First-principles data

Zn$_{8}$N$_{4}$H$_{3}$F (C222, no. 21) / PET-MAD-S 1.6 (machine-learned potential) (remark: doubtful: the cell and its end members may not have kept one structure) / alloy formation enthalpy from the I41/amd parent compounds Zn$_{2}$NF and Zn$_{2}$NH: -13.45 meV/atom
Zn$_{8}$N$_{4}$HF$_{3}$ (C222, no. 21) / DFT-PBEsol (remark: doubtful: it relaxed to a cell whose proportions differ from the given one's by over 8%) / alloy formation enthalpy from the I41/amd parent compounds Zn$_{2}$NF and Zn$_{2}$NH: -6.085 meV/atom